| Crystal | Space group | Theory | Result | measured |
|---|---|---|---|---|
| Ni2Mg5O8 | P-3m1, No. 164 | hybrid DFT (HSE06) | calculated smallest direct band-gap energy E_g,dir 2.10 eV | - |
| cristobalite-like BPO4 | - | r2SCAN0 | calculated smallest direct band-gap energy E_g,dir 11.02 eV; crystal density 2.81 g/cm³; energy relative to competing phases -200 meV per atom | density = 2.81 g/cm³ |